Simulation summary

compound; space group; system; functional; remark; electron affinity [eV]; lab value
MoSeS; C2/m; sheet, 1 layer; PBE+D3(BJ); -; 3.86; -
SnGe2SeTe2; P3m1; (11-20) surface, 4.2 Å film; DFT (LDA); -; 4.17; -
WZ AlAs (112̄0) surface; -; 16.2 Å film; PBE0@PBE; -; 3.24; AlAs (F-43m): electron affinity = 3.5 eV (approximate value)
LaCuO2; -; (11-20) film, about 8 Å thick, with In for the outermost La; HSEsol; -; 3.44; -
rock-salt MgSe (001) surface; -; 8.2 Å film; DFT-PBEsol; -; 3.53; -
rutile-type SiO₂ (001) surface; -; 6.7 Å film; HSE06@PBE; -; 4.11; SiO2 (amorphous): electron affinity = 0.9 eV (298 K)
Pb₃SnO₄; Pmm2; two-dimensional structure, 2 layers; DFT-r2SCAN; doubtful; 3.18; -
α′-Ga₂S₃ (010) surface; Cc; 6.6 Å film; DFT-PBE; -; 4.14; -
Ga2NP; P3m1; (11-20) surface, 5.3 Å film; WC; -; 4.42; -
B1 MgO (001) surface; -; 17.0 Å film; DFT-r2SCAN; -; 1.22; MgO (Fm-3m): electron affinity = 1.2 eV
Mo₂SSe₃; Pmn2₁; two-dimensional structure, 1 layer; HSE06@PBE; doubtful; 3.59; -
GaAlO3; R3c; (11-20) surface, 7.4 Å film; PBE+D3; -; 4.89; -
rock-salt BaS (110) surface; -; 9.1 Å film; BLYP+D3(BJ); -; 0.82; BaS (cubic, Fm-3m): electron affinity = 0.84 eV (800 K)
B1 CsI (110) surface; -; 13.5 Å film; DFT (LDA); -; 2.02; CsI (Pm-3m): electron affinity = 0.1 eV
In₈Te₂Se₅S; Pm; two-dimensional structure, 2 layers; PBE0@PBE; doubtful; 4.01; -
PbGeSSe (110) surface; Pmn2₁; 7.6 Å film; DFT (LDA); -; 3.90; -